Simulation summary

| Formula | Case | Method | Remark | Shortest nonbonded distance from adsorbate Cl to surface Ti [Å] | Largest change in W-Cl bond length on adsorption [Å] |
|---|---|---|---|---|---|
| WCl<sub>6</sub> on hydroxylated anatase TiO<sub>2</sub>(001) with 4.7 terminal OH per nm² | molecularly adsorbed at 0.78 per nm² | r2SCAN+rVV10 | the real surface's reconstruction is left out | 3.44 | 0.036 |